DFT results

O vacancy near the interface of monoclinic-phase ZrO2(001) on an amorphous SiO2 layer, 4.6 Å into the amorphous SiO2 from interface 2, at a site bonded to 2 Si, Fermi level at the VBM of monoclinic ZrO2, against O2 molecules by HISS (remark: one site in one model; not converged with the cell's size; not checked against measurements) → E_f (q = +2) 0.34 eV